[PET-OMAD-S (machine-learned potential)] Ag2GeS4Sb (Pmn21): formation energy from the elements = -0.2 eV atom⁻¹
[PBEsol] ordered Mo0.5W0.5Co2Ni (Cmmm): formation energy from the elements = -0.1 eV atom⁻¹
[PBEsol] Ba3Fe2SnO9 (P-3m1): formation energy from the elements = -2.1 eV atom⁻¹
[SevenNet-l3i5 (machine-learned potential)] As6P6Ru4Y (R-3): formation energy from the elements = -0.5 eV atom⁻¹
[AM05] ZrCo2Ni4 (I4/mmm) (remark: doubtful: it includes the strain energy of another functional's geometry): formation energy from the elements = -0.2 eV atom⁻¹
[r²SCAN] ZrTi2Co2Si3 (Cmcm): formation energy from the elements = -0.8 eV atom⁻¹
[BEEF-vdW] AgCuIn4Sb2Se4 (C222) (remark: doubtful: it includes the strain energy of another functional's geometry): formation energy from the elements = -0.3 eV atom⁻¹
[LDA] H6Na2O6Pt (P-3), 2D sheet, 1L nanosheet (remark: doubtful: it includes the strain energy of another functional's geometry): formation energy from the elements = -1.3 eV atom⁻¹
[PBEsol] Be2CdSSe2 (Cc): formation energy from the elements = -0.7 eV atom⁻¹
[SCAN] Hf2PtSe4Te2 (Cm), sheet, 1 layer (remark: doubtful: it includes the strain energy of another functional's geometry): formation energy from the elements = -0.9 eV atom⁻¹
[PBEsol] C4Cr5O4V3 (Cm) (remark: doubtful): formation energy from the elements = -0.9 eV atom⁻¹
[SevenNet-0 (machine-learned potential)] Ge6Se5Te (Cm): formation energy from the elements = -0.2 eV atom⁻¹